First-principles data

We ran RPBE on r2SCAN+rVV10 geometries on (001)-oriented polar orthorhombic Hf₀.₅Zr₀.₅O₂ (space group Pca2_1) between short-circuited titanium-terminated TiN(111) electrodes (ordered-alloy film of 8 cation layers, rocksalt TiN strained to the film lattice, monodomain with sharp interfaces, P relative to cubic fluorite, 1/2 F added per outermost cation at the top interface, P directed away from the top electrode) (remark: not checked against measurements; the reference film became distorted at an interface; includes any change in the interface's reconstruction) and found that its energy change from the stoichiometric interface (relative to F2 at 0 K, uncorrected) is -3.96 eV per F added.
We ran LDA on r2SCAN+rVV10 geometries on a shorted FeCAP made of (001)-oriented Pca21 Hf₀.₅Zr₀.₅O₂ and W(110) electrodes (8 cation monolayers of ordered alloy, misfit taken up by straining the bcc W, abrupt interfaces, no domain walls, 1/2 ML of F added at the top interface (ML = one per outermost cation), upward polarization referred to cubic fluorite) (remark: not checked against measurements; includes any change in the interface's reconstruction) and found that its energy change from the stoichiometric interface (relative to F2 at 0 K, uncorrected) is -4.28 eV per F added.
We ran LDA on r2SCAN+rVV10 geometries on a parallel-plate capacitor of wurtzite-type Al₀.₆₇Sc₀.₃₃N(0001) with both Al(111) plates grounded (8 cation planes thick, ordered alloy with zigzag chains of the rarer cation, fcc Al strained to fit the film, abrupt single-domain model, with 1/3 F added for each outermost cation at its top interface, polarized toward the top interface) (remark: not checked against measurements; an electrode reconstructed; an electrode reconstructed in the reference capacitor; includes any change in the interface's reconstruction) and found that its energy change from the stoichiometric interface (relative to F2 at 0 K, uncorrected) is -4.34 eV per F added.